Crystal, Space group, Case, Method, Remark, Electron effective mass m* [m0], expt.
orthorhombic lanthanum orthotantalate, "Cmmm, #65", -, SCAN, -, 0.79, -
orthorhombic Mg3HgS2Se2, "Pmm2, #25", -, r2SCAN+D3(BJ), -, 0.23, -
rhombohedral scandium orthoaluminate, "R3c, #161", -, DFT (PBEsol), doubtful, 6.15, -
Y2ScInN4, Cm, -, PW91, -, 0.38, -
tetragonal NbTaAl2Sr4O12, "I4/mmm, #139", -, DFT-LDA, doubtful, 0.40, -
rhombohedral Ti2Si3C5, "R3m, #160", under biaxial strain of +1.5% in the (0001) plane, DFT (PBE), doubtful, 0.97, -
tetragonal ScGaCu2Se4, "I-4, #82", -, DFT (PBE), -, 0.77, -
GeC3O8, C2, +1.5% biaxial strain in the (001) plane, r2SCAN meta-GGA, -, 0.87, -
Ga3Al5As8, P3m1, -, DFT (PBEsol), -, 0.11, -
rhombohedral Al7As4Sb3, "R3m, #160", under biaxial strain of -0.5% in the (0001) plane, optB88-vdW, -, 0.09, -
Na2CO3, C2/m, "+3.6% biaxial strain in the (100) plane, other dimensions held", DFT (PBE), -, 0.61, -
tetragonal Ge5SiN8, "I-4, #82", -, DFT-LDA, -, 0.28, -
titanium(IV) oxide(B), -, -, GFN1-xTB (tight binding), doubtful, 2.45, "TiO2 (anatase, I41/amd): electron mass 1 m_e (approximate)"
Zr3HfS8, -, atomically thin sheet, AM05, -, 0.42, -
hexagonal Al2Zn2O5, "P6_3/mmc, #194", pressure: 12 GPa, PBEsol+D3(BJ), -, 0.33, -
monoclinic CdZnSSe, "Pm, #6", "uniaxial ε_[010] = +2%, ε⊥ = 0", DFT (PBE), -, 0.10, -
orthorhombic Zr3CeO8, "Amm2, #38", -, rev-vdW-DF2, doubtful, 5.54, -
trigonal Zn2Mg2S3Se, "P3m1, #156", -, AM05+U, -, 0.21, -
chalcopyrite magnesium silicon diphosphide, "I-42d, #122", -0.8% strain applied along the [001] axis, SCAN, -, 0.35, -
orthorhombic Mo3WTe8, "Imm2, #44", pressure: 6 GPa, r2SCAN+rVV10, doubtful, 0.41, -
tetragonal InZn2LiSe4, "I-42m, #121", pressure: 0.5 GPa, DFT (PBE), -, 0.15, -
elpasolite dipotassium sodium aluminum hexafluoride, -, under biaxial strain of +0.75% in the (111) plane, GLLB-SC, -, 0.61, -
monoclinic dirubidium molybdate, "C2/m, #12", "uniaxial ε_[100] = +2.25%, ε⊥ = 0", DFT (PBEsol), doubtful, 1.86, -
monoclinic ZnBe3O3S, "Pm, #6", -, DFT (PBE), -, 0.43, -